Simulation summary

compound; symmetry; system; method; remark; result
Sn3GeO8; I-42m; external pressure of 15 GPa; DFT (PBEsol); -; "lattice parameter along the a axis 4.868 Å; cell parameter along the c axis 10.27 Å; calculated density 7.596 g/cm^3; mean nearest-neighbor separation 1.913 Å; minimum first-shell distance around Sn 1.994 Å; maximum first-shell bond length around tin 2.149 Å"
indium aluminum nitride (In3AlN4); Pc; (001) in-plane biaxial strain of +2%; DFT (PBEsol); -; "elastic strain energy 8.706 meV/atom; mean in-plane stress (negative in compression) 5.144 GPa"
Sb4Se3Te3; P-1; (001) in-plane biaxial strain of +2%; PBE+D3(BJ); doubtful: it relaxed to a cell whose proportions differ from the given one's by over 8%; "elastic strain energy 5.195 meV/atom; mean in-plane stress (negative in compression) 1.432 GPa"
tantalum tungsten titanium silicide (TaWTi2Si4); Pmm2; -; PET-OMat-S (machine-learned potential); -; formation energy per atom -0.32 eV atom⁻¹
bismuth scandium oxide (BiScO3); R3c; external pressure of 5 GPa; HSEsol; -; computed direct gap Eg,dir 4.247 eV
tantalum niobium oxide (TaNbO5); Pmc2_1; -; r2SCAN meta-GGA; doubtful; mh* (harmonic average over directions) 4.400 mₑ
intermetallic VFe4; Fmmm; -; DFT (PBEsol); -; computed band gap 0.00 eV
yttrium silver antimonide (YAgSb2); P4/nmm; -; DFT (PBE); -; N(E) within ~0.2 eV of EF 0.308 states/eV per atom